According to r²SCAN, Sn4Hg2Se2STe3 in Pm has a harmonic average of the effective mass of holes over crystal directions of 0.445 m₀, a median of the energy distribution of optical transitions of 2.267 eV and a mixing energy relative to Sn4Hg2S3Te3 and Sn4Hg2Se3Te3 in the Pm structure of -1.587 meV atom⁻¹.
At the vdW-DF3-opt1 level, BeHgS2 in Pmn21 shows a harmonic average of the effective mass of holes over crystal directions of 0.931 m₀.